When Ti<sub>2</sub>RuIr (Fm-3m) is calculated with a calculation of the electrons' pair interaction (RPA screening on LDA's bands, with Morel-Anderson retardation), the Morel–Anderson pseudopotential for 25 meV phonons is 0.13.